Computed values

Crystal; Functional; Remark; E_elec(products) − E_elec(reactants) [eV]; ΔG_rxn (200 °C, each gas at 1 bar) [eV]; ΔG_rxn (300 °C, each gas at 1 bar) [eV]; ΔG_rxn (400 °C, each gas at 1 bar) [eV]
the reaction 2 Ni(PF3)4(g) + 27 AlH3(N(CH3)3)(g) → Ni2Al3(s) + 24 AlF(g) + 27 N(CH3)3(g) + 57/2 H2(g) + 8 PH3(g); rev-vdW-DF2; this method missed its lab check, putting depositions too far uphill; 13.72; -27.48; -35.49; -43.48
reaction CoCp2(g) + 1/3 (CH3)2NNH2(g) → Co(s) + 2 CpH(g) + 2/3 HCN(g); optB88-vdW//rev-vdW-DF2; this method missed its lab check, putting depositions too far uphill; 0.54; -0.58; -0.79; -0.99
reaction MoCp2Cl2(g) + 5 O2(g) → Mo(s) + Cl2(g) + 10 CO(g) + 5 H2(g); r2SCAN+rVV10//rev-vdW-DF2; this method missed its lab check, putting depositions too far uphill; -4.37; -12.89; -14.38; -15.87